Computed values

Compound	Space group	Method	Largest atomic moment [μB]	Magnetisation [T]	Lead of parallel spins over the best other order [meV per magnetic atom]
CaFeIO6	P312	r2SCAN meta-GGA	3.93	0.00	-6
Ca5V4O9	C2/m	DFT (PBEsol)	1.90	0.00	-280